Computed values

K<sub>4</sub>Na<sub>2</sub>PBi (P-6m2) by DFT (r2SCAN) => mean atomic volume 35 Å³/atom